formula & case & theory & remark & result \\
\hline
gaseous CoCp(CO)(CNMe) & name: carbonyl(cyclopentadienyl)(methyl isocyanide)cobalt & PBE0-D3(BJ)//ωB97X-D3(BJ) & not checked against measurements & anion vertical detachment energy 1.21 eV \\
gaseous ZrCl4(NCMe) & name: (acetonitrile)tetrachlorozirconium & B2GP-PLYP-D3(BJ)//ωB97X-D3(BJ) & not checked against measurements & anion vertical detachment energy (the anion is rearranged) 3.27 eV \\
gaseous Co(acac)(C4H6) & name: (acetylacetonato)(butadiene)cobalt & ωB97M-V//ωB97X-D3(BJ) & not checked against measurements; a ground state's spin is unsure; spin-contaminated & anion vertical detachment energy 1.52 eV \\